DFT results

PbSi₅C₃Ge₃ (P3m1), +0.75% uniaxial strain along [1-100] | GFN1-xTB (tight binding) | DOS within ~0.4 eV of EF: 0.107 states/eV per atom | strain-induced change in total energy: 0.354 meV atom⁻¹ | σ (uniaxial, tension positive): 0.940 GPa
Fe₂OSe (Cmmm), +2% biaxial strain in the (001) plane | PBEsol | DOS within ~0.4 eV of EF: 1.041 states/eV per atom | largest atomic spin magnetic moment: 2.643 Bohr magnetons | average in-plane stress (tensile positive): 3.367 GPa
CuO (P6₃/mmc), at 0.5 GPa | PBE+D3(BJ) (remark: doubtful) | DOS within ~0.4 eV of EF: 0.941 states/eV per atom
NbTi₂ReS₈ (P3m1), on the lattice of NbW2ReS8 | PBE+D3(BJ) | DOS within ~0.4 eV of EF: 0.503 states/eV per atom | electron spin polarization in an energy window around EF: 7.63 %
WMo₃N₄ (P2/m) | PBE (remark: doubtful: the cells may differ in a second way, such as a distortion that only some of them made, so their differences needn't come from the stated change) | DOS within ~0.4 eV of EF: 0.474 states/eV per atom | configurational energy (P63mc ordering taken as zero): 11.00 meV atom⁻¹
Ru5NiGe3Si3 (Imm2), +1.6% uniaxial strain along [010] | PBEsol+SOC | DOS within ~0.4 eV of EF: 0.428 states/eV per atom
Hf3Ti2MoN6 (Pm) | optB88-vdW | DOS within ~0.4 eV of EF: 0.384 states/eV per atom
Pb3Ru2S7 (C2/m), at 1 GPa | PBE | DOS within ~0.4 eV of EF: 0.493 states/eV per atom
Fe5Si3 (P63/mcm) | PBE | DOS within ~0.4 eV of EF: 0.834 states/eV per atom | electron spin polarization in an energy window around EF: -39.52 % | largest atomic spin magnetic moment: 1.755 Bohr magnetons; vs observed: ordered moment 1.55 μB (Mn5Si3 type, for Fe, other of two inequivalent Fe sites)
ZrWGe₄ (P2), +1% biaxial strain in the (001) plane | r²SCAN+SOC | DOS within ~0.4 eV of EF: 0.338 states/eV per atom
TiAlNb₅Ru₇ (Amm2) | r2SCAN (remark: doubtful: the average over energy may be far from the value at the Fermi level itself, and can even change the other way) | DOS within ~0.4 eV of EF: 0.673 states/eV per atom
FeNiB₂ (Imma) | MS2 | DOS within ~0.4 eV of EF: 0.390 states/eV per atom | electron spin polarization in an energy window around EF: -24.72 % | largest atomic spin magnetic moment: 0.990 Bohr magnetons
NbMo₃S₈ (P6̄m2), +1.5% biaxial strain in the (0001) plane | GFN1-xTB (tight binding) (remark: doubtful: it relaxed to a cell whose proportions differ from the given one's by over 8%) | DOS within ~0.4 eV of EF: 0.236 states/eV per atom | strain-induced change in total energy: 4.351 meV atom⁻¹ | average in-plane stress (tensile positive): 2.540 GPa
HfTi₄Se₁₀ (P3̄m1), -1.2% biaxial strain in the (0001) plane | LDA | DOS within ~0.4 eV of EF: 0.316 states/eV per atom
W₃HfO₈ (P2/m) | WC | DOS within ~0.4 eV of EF: 0.408 states/eV per atom
RuCoIrPtSi₈ (Pmm2) | PBEsol | DOS within ~0.4 eV of EF: 0.321 states/eV per atom
Ga₃SbB₂N₆ (P3m1) | SCAN | DOS within ~0.4 eV of EF: 0.196 states/eV per atom
W5GeSi9 (Imm2) | PBE | DOS within ~0.4 eV of EF: 0.142 states/eV per atom
Ga₂YB₃As₆ (P3m1) | PBE+D2 | DOS within ~0.4 eV of EF: 0.505 states/eV per atom
HfTi7Si7Ge (Pm), +4.5% biaxial strain in the (001) plane, other dimensions held | AM05 | DOS within ~0.4 eV of EF: 0.490 states/eV per atom
Ni₂GeSi (P2₁/m), +1% biaxial strain in the (001) plane | PBE | DOS within ~0.4 eV of EF: 0.280 states/eV per atom
SbOH (Fddd), at 9 GPa | AM05 | DOS within ~0.4 eV of EF: 0.258 states/eV per atom
GeGa3SbS7 (P3m1) | vdW-DF-cx | DOS within ~0.4 eV of EF: 0.113 states/eV per atom
NiO (Cmce), on the lattice of SnO | rVV10 | DOS within ~0.4 eV of EF: 0.634 states/eV per atom | electron spin polarization in an energy window around EF: -65.37 % | largest atomic spin magnetic moment: 1.423 Bohr magnetons; vs observed: unstrained NiO (Fm-3m): ordered moment 1.81 μB (single crystal, for Ni, form factor extrapolated to Q = 0, neutron diffraction)
TaNbC₂ (R3̄m) | r2SCAN | DOS within ~0.4 eV of EF: 0.322 states/eV per atom
YMn₃Nb₃Ge₆ (P6mm), -1.6% biaxial strain in the (0001) plane | optB86b-vdW | DOS within ~0.4 eV of EF: 0.510 states/eV per atom | electron spin polarization in an energy window around EF: 14.46 % | largest atomic spin magnetic moment: 2.003 Bohr magnetons
TaIr₃O₈ (Cmmm) | PBE | DOS within ~0.4 eV of EF: 0.347 states/eV per atom
delta-MoN (P63mc), started as P63mc | PW91 | DOS within ~0.4 eV of EF: 0.401 states/eV per atom
InHgO (Cmme), at 9 GPa | PBEsol | DOS within ~0.4 eV of EF: 0.363 states/eV per atom
Sc₂Fe₁₇C₃ (R3̄m), +1.2% uniaxial strain along [0001] | PBEsol | DOS within ~0.4 eV of EF: 1.048 states/eV per atom | electron spin polarization in an energy window around EF: -6.78 % | largest atomic spin magnetic moment: 2.337 Bohr magnetons | strain-induced change in total energy: 1.351 meV atom⁻¹ | σ (uniaxial, tension positive): 3.227 GPa
In2AuSb3 (Cc) | PBEsol | DOS within ~0.4 eV of EF: 0.489 states/eV per atom | configurational energy (Imm2 ordering taken as zero): 0.458 meV atom⁻¹
CoNiSi4 (C2/m) | LDA | DOS within ~0.4 eV of EF: 0.199 states/eV per atom